Within HSE06, Cs2Pt3S4 (Fmmm) is found to have a calculated E_g of 2.61 eV. LiLuS2 (R-3m) was studied in HSE06, where its calculated E_g equals 3.00 eV. CeThN3H (P3m1) was studied in HSE06, where its calculated E_g equals 2.22 eV. zirconium monotelluride (ZrTe) (P4/nmm) was studied in PBE, where its calculated E_g equals 0.00 eV.